{"formula": "SrTiO₃ in the amorphous state", "case": "reaction Sr-O + H2 → Sr-H + H-O of one molecule with one Sr-O bond, at one 2.47 Å bond picked for a low product, with the attacked Sr bonded to 8 O, and the leaving O to 1 Ti and 2 Sr at angles of 102° and 117° to the bond, in the product", "xc": "r²SCAN+rVV10", "remark": "a learned potential made the glass; other bonds change too; reducing the cations instead may be far more favourable; the attacked bond doesn't fully break", "Bader atomic charge Q of the attacked strontium centre [e]": 1.64, "Bader charge on the leaving O atom [e]": -1.35, "Bader charge of the molecule's attacking hydrogen [e]": -0.65, "net atomic charge of the transferred H from Bader analysis [e]": 0.60}